MgTe [P42/mnm], at 1.5 GPa
functional: PBEsol
remark: without LO-TO splitting
highest phonon wavenumber at q = 0 (without LO–TO splitting): 281 1/cm

Mg2ZnSTe2 [Imm2, #44]
functional: mBEEF
directionally averaged hole effective mass (harmonic mean): 0.461 m_0

ZrAl2Ge [I4/mmm]
functional: r2SCAN
ρ_calc: 5.228 g/cm^3
mean nearest-neighbour (NN) spacing: 2.748 angstrom
a: 3.887 angstrom
lattice parameter c: 9.159 angstrom
avg. NN distance at the Al site (12 neighbors): 2.918 angstrom

Sr2Au2MgO2Se2 [I4/mmm, #139]
functional: r2SCAN+D3(BJ)-ATM
ΔEf: -1.8 eV per atom

Mg2AsCl [P4/mmm, #123]
functional: HSE06
computed band-gap energy: 0.3 eV

PdAu3 [Fmmm, #69]
functional: AM05
average DOS within approximately ±0.4 eV of the Fermi level: 0.336 states/eV per atom

InAsO4 [Cmcm, #63]
functional: PBEsol
me*: 0.28 m_0

AuIn2 [I4/mcm, #140]
functional: PBEsol
average DOS within approximately ±0.2 eV of the Fermi level: 0.365 states/eV per atom